Compound & Symmetry & Method & Result \\
\hline
rhombohedral Ga$_4$C$_3$ & No. 166 & PET-OMAD-S (machine-learned potential) & elastic stiffness constant C$_{44}$ 81.94 GPa; ν (Hill average) 0.236; longitudinal sound speed in the polycrystalline material 6.541 km s⁻¹; transverse wave speed c$_T$ in a polycrystalline solid 3.846 km s⁻¹; elastic Debye temperature θ$_D$ 549.0 K \\
tetragonal Pb$_2$ZrTaO$_6$ & No. 123 & r2SCAN & unit-cell parameter a 5.821 Å; cell parameter along the c axis 4.108 Å \\